[HISS] O-site Cl dopant in low-density a-InGaZnO4 (4.75 g/cc), averaged over sites (remark: a learned potential made the glass; not checked against measurements; the sites that gave a value needn't be typical): reaction energy Er for occupying the vacant O site from ½Cl2 (charge state going from 0 to +1, electron chemical potential at the CBM, negative if downhill) = -1.78 eV, reaction energy Er for occupying the vacant O site from ½Cl2 (charge state going from +2 to +1, electron chemical potential at the CBM, negative if downhill) = -3.17 eV